Simulation summary

- tetragonal Ag2BaF2S2Sr (P4mm, #99): hybrid DFT (HSE06) calculated band gap 2.39 eV